Simulation summary

r²SCAN gives RhSb (Pnma) a ratio of absorption cross-section to particle volume for a small sphere suspended in water at wavelengths of 400 to 700 nm of 13 μm²/μm³ and a ratio of absorption cross-section to particle volume for a small sphere suspended in water at wavelengths of 700 to 1350 nm of 5.1 μm²/μm³.
r²SCAN predicts that U3Pd3Sb4 (I-43d, cubic) has a bulk elastic modulus of 95 GPa.
r²SCAN predicts that LiEuMo2O8 (P2/c, monoclinic) has a Vzz at the Li nucleus of -0.122 ×10²¹ V/m², a (Vxx − Vyy)/Vzz at the Li site of 0.92, a magnitude of CQ(Li) of 0.118 MHz, a maximum lithium nuclear quadrupole resonance (NQR) frequency of 0.067 MHz, a Vzz at the Mo nucleus of 13.9 ×10²¹ V/m² and a (Vxx − Vyy)/Vzz at the Mo site of 0.90.
r²SCAN gives ScVFe4 (F-43m, cubic) an intensity reflection coefficient at 450 nm of 55 %, an intensity reflection coefficient at 550 nm of 60 %, an intensity reflection coefficient at 633 nm of 65 % and an intensity reflection coefficient at 650 nm of 67 %.
r2SCAN+U shifted to the HSE06 gap predicts that Cs2UI5Br (Cm, monoclinic) has an index of refraction for 589 nm light polarized perpendicular to the bc-plane of 1.95, a refractive index along the c axis at 589 nm of 1.97 and a refractive index nb at 589 nm of 1.97.
r²SCAN gives Gd6MnSi2S14 (P3) a mean atoms-in-molecules (AIM) basin volume for Gd of 16.6 Å3, a mean atoms-in-molecules (AIM) basin volume for Mn of 11.0 Å3, a mean atoms-in-molecules (AIM) basin volume for Si of 5.3 Å3 and a mean atoms-in-molecules (AIM) basin volume for S of 26.3 Å3.
r²SCAN predicts that YScRuIr (F-43m) has a ΔHf of -0.71 eV per atom.
r²SCAN predicts that V3C (Cmcm, orthorhombic) has an intensity reflection coefficient at 450 nm of 55 %, an intensity reflection coefficient at 550 nm of 55 %, an intensity reflection coefficient at 633 nm of 55 % and an intensity reflection coefficient at 650 nm of 56 %.
r2SCAN+rVV10 shifted to the HSE06 gap gives NaCeCuTe3 (Cmcm, orthorhombic) a RI at 589 nm (along a) of 3.13, a refractive index nb at 589 nm of 3.10 and a refractive index along the c axis at 589 nm of 3.16.
r2SCAN+rVV10 gives CuAl2Te3I (Cm, monoclinic) a ΔHf of -0.48 eV per atom.
r2SCAN+rVV10 predicts that Li3Pa3Se8 (R-3m, rhombohedral) has a total spin magnetic moment with spin-orbit coupling of 1.75 μB per formula unit.
r²SCAN gives Ti3VN4 (Pm-3m) a magnetic moment per atom of 0.00 μB/atom.
r2SCAN+rVV10 predicts that CsZn2NpCl8 (R-3, rhombohedral) has a μ0M of 0.14 T.
r²SCAN predicts that Pd6Cu2Al (Fmmm) has an electronic density of states at the Fermi level N(EF) of 0.39 per eV per atom.
r2SCAN+rVV10 predicts that Ca4PtBiO (I4mm, tetragonal) has a N_3d(EF) of Ca in states/(eV·Ca atom) of 0.32, a N_5d(EF) of Pt in states/(eV·Pt atom) of 0.075, a N_6s(EF) of Bi in states/(eV·Bi atom) of 0.022, a N_6p(EF) of Bi in states/(eV·Bi atom) of 0.14 and a N_2p(EF) of O in states/(eV·O atom) of 0.038.
r²SCAN predicts that LaP6N12H4 (Aem2, orthorhombic) has a N 2p PDOS per atom integrated over occupied states of 3.8, an occupied N 2p band center relative to the valence band maximum of -7.03 eV, a H 1s PDOS per atom integrated over occupied states of 0.2 and an occupied H 1s band center relative to the valence band maximum of -10.07 eV.
r2SCAN+U gives K2PuF6 (Immm, orthorhombic) a Pu–F nearest-neighbor distance of 2.19 Å and a K–F nearest-neighbor distance of 2.66 Å.
r²SCAN gives CsNbWO6 (Imma, orthorhombic) a magnitude of CQ(Nb) of 47.5 MHz, a maximum niobium nuclear quadrupole resonance (NQR) frequency of 7.75 MHz, a Vzz at the W nucleus of 14.6 ×10²¹ V/m² and a (Vxx − Vyy)/Vzz at the W site of 0.52.
r²SCAN gives YMo3B7 (Pnma) an Y 4d PDOS per atom integrated over occupied states of 2.0, an EF-referenced center of mass of the occupied Y 4d partial DOS of -3.61 eV, a Mo 4d PDOS per atom integrated over occupied states of 5.1, an EF-referenced center of mass of the occupied Mo 4d partial DOS of -3.81 eV, a B 2p PDOS per atom integrated over occupied states of 2.4 and an EF-referenced center of mass of the occupied B 2p partial DOS of -5.47 eV.
r²SCAN gives Ti3Nb3Ge2 (R32, rhombohedral) an electronic density of states at the Fermi level N(EF) of 1.17 per eV per atom.
r2SCAN + spin-orbit coupling predicts that Au(SeO3)Cl (P-1, triclinic) has a spin splitting ΔEVB of 0.00 meV, a spin-splitting coefficient αVB of 0.00 eV Å, a magnitude of the conduction-band spin splitting of 0.00 meV and a spin-splitting strength α in the conduction band of 0.00 eV Å.
r²SCAN gives Y7Rh2Te2 (Imm2, orthorhombic) a Te 5p PDOS per atom integrated over occupied states of 4.5 and an EF-referenced center of mass of the occupied Te 5p partial DOS of -4.03 eV.
r²SCAN predicts that Ni2IrPdSi2 (P4mm, tetragonal) has a cell volume per atom of 12.3 A^3/atom.
r²SCAN gives Nb2W (I4/mmm, tetragonal) an interband ε2 at 3 eV of 21 and an interband ε2 at 5 eV of 27.
r2SCAN+rVV10 gives KAgPuS3 (Cmcm, orthorhombic) a cell volume per atom of 24.3 A^3/atom.
r2SCAN + spin-orbit coupling gives Rb2KZnBr5 (I4/mcm, tetragonal) a spin splitting ΔEVB of 0.00 meV, a spin-splitting coefficient αVB of 0.00 eV Å, a magnitude of the conduction-band spin splitting of 0.00 meV and a spin-splitting strength α in the conduction band of 0.00 eV Å.
r²SCAN gives Ru-99 Moessbauer spectrometry of CaRu2Si2 (I4/mmm, tetragonal) a Ru IS vs. Ru metal of -0.30 mm/s, a quadrupole coupling eQV_zz at the Ru site of 0.75 mm/s, a Vzz at the Ru nucleus of 9.64 ×10²¹ V/m² and a (Vxx − Vyy)/Vzz at the Ru site of 0.00.
r²SCAN gives V4Mo2Ge3C3 (C2/c, monoclinic) a cell volume per atom of 12.2 A^3/atom.
r²SCAN gives Pr4MgCo (F-43m, cubic) a bulk elastic modulus of 38 GPa.
r2SCAN+rVV10 gives Fr2LiPS4 (Fddd) a b-axis electron effective mass of 0.70 m_e, an electron effective mass along [100] of 0.88 m_e and an electron effective mass me* along the c direction of 1.5 m_e.
r2SCAN+U+rVV10 gives K2Mn3Br2Cl6 (R-3m, rhombohedral) a Mn–Cl nearest-neighbor distance of 2.53 Å, a Mn–Br nearest-neighbor distance of 2.74 Å and a K–Cl nearest-neighbor distance of 3.05 Å.
r2SCAN shifted to the HSE06 gap predicts that BaGe(BO3)2 (R-3) has a n⊥c (λ = 589 nm) of 1.76 and a refractive index along the c axis at 589 nm of 1.70.